According to HSE06-D3(BJ)//r2SCAN+rVV10 with a ωB97M-V cluster correction, the etch step (*Si)3SiBr + NH3(g) → (*Si)3Si(NH2) + HBr(g) (NH3 replacing Br) on Br-terminated Si(111) (one Br per surface Si atom) (1.15 nm² cell) (remark: not checked against measurements) has an E_ads of the reactant (negative if bound) of -0.15 eV, a reaction energy from separated reactants to separated products of 0.44 eV, a reaction energy ΔEr (free reactants to adsorbed products, desorption excluded) of 0.19 eV and a desorption energy of the gas-phase product of 0.25 eV.
According to HSE06-D3(BJ)//r2SCAN+rVV10 with a ωB97M-V cluster correction, the etch step (*O)2SiF2 + H(g) → (*O)SiHF2 + *O• (H• breaking the Si-O back bond, from the Si side; once the site has reacted with 1 HF) on amorphous SiO2 with 4.1 OH per nm² (at a site with one Si that starts bonded to F at 1.57, F at 1.58, O at 1.60 and O at 1.61 Å, whose 1.61 Å bond breaks, 1.45 nm² cell) (remark: not checked against measurements; one patch of a glass that a learned potential made; one site of one small amorphous model; the surface is metastable, as it has a lower form) has an E_ads of the reactant (negative if bound) of -0.03 eV.
At the rev-vdW-DF2//r2SCAN+rVV10 level, the reaction AlCl3(g) → AlCl2* + Cl* (dissociative adsorption; AlCl2 goes to the Ge rest atom and Cl to the Ge adatom) at an adatom and the nearest rest atom (bare Ge and bare Ge) on clean Ge(111)-(2×2) with adatoms (1.66 nm² cell) (remark: not checked against measurements) shows a reactant adsorption energy (negative if bound) of -1.43 eV and a reaction energy with the separated reactants as the zero of energy, to the product of -0.55 eV.